Relaxed structures from a DFT study of the recoil ejection of Cl from the surface of initially bare cubic TaN(100), then modified (N replaced by 3 Cl: 2.6 per nm²)

They can include metastable forms, forms that only their symmetry keeps from distorting, and reference structures, such as a clean host or a free molecule. Many lattices were held, and may come from another functional. Learned potentials proposed many of the starting structures, and made any amorphous part.

A slab (6 Cl, 30 N and 32 Ta atoms, net moment 3.8 μB), relaxed in r2SCAN with the first 32 atoms held:
68
Lattice="8.7743 0 0 0 8.7743 0 0 0 23" pbc="T T F"
N 0 0 2
Ta 2.194 0 2
N 4.387 0 2
Ta 6.581 0 2
Ta 0 2.194 2
N 2.194 2.194 2
Ta 4.387 2.194 2
N 6.581 2.194 2
N 0 4.387 2
Ta 2.194 4.387 2
N 4.387 4.387 2
Ta 6.581 4.387 2
Ta 0 6.581 2
N 2.194 6.581 2
Ta 4.387 6.581 2
N 6.581 6.581 2
Ta 0 0 4.194
N 2.194 0 4.194
Ta 4.387 0 4.194
N 6.581 0 4.194
N 0 2.194 4.194
Ta 2.194 2.194 4.194
N 4.387 2.194 4.194
Ta 6.581 2.194 4.194
Ta 0 4.387 4.194
N 2.194 4.387 4.194
Ta 4.387 4.387 4.194
N 6.581 4.387 4.194
N 0 6.581 4.194
Ta 2.194 6.581 4.194
N 4.387 6.581 4.194
Ta 6.581 6.581 4.194
Ta 6.469 0.153 6.377
Ta 0.153 2.109 6.382
Ta 4.508 2.104 6.397
N 4.364 4.326 6.433
N 8.712 4.341 6.435
Ta 2.108 4.451 6.385
N 6.587 6.625 6.448
N 2.202 6.676 6.434
N 4.269 8.672 6.414
N 8.66 8.703 6.412
N 2.338 2.295 6.455
N 6.725 2.279 6.469
Ta 2.098 0.097 6.577
Ta 6.557 4.4 6.68
Ta 4.38 6.53 6.658
Ta 0.034 6.552 6.71
N 6.642 0.145 8.439
N 2.126 4.256 8.448
Ta 4.396 0.051 8.528
Ta 0.085 0.019 8.598
N 0.01 2.204 8.56
N 4.398 2.194 8.6
Ta 4.402 4.324 8.564
Ta 2.266 6.521 8.557
Ta 6.529 6.634 8.573
Ta 2.205 2.019 8.695
Ta 6.586 2.382 8.741
Ta 8.693 4.375 8.662
N 2.265 8.606 8.854
N 6.515 4.57 8.962
Cl 3.513 5.394 10.589
Cl 5.271 7.758 10.574
Cl 8.618 8.115 10.815
Cl 0.18 4.935 10.896
Cl 2.265 2.122 11.027
Cl 6.565 2.214 11.061
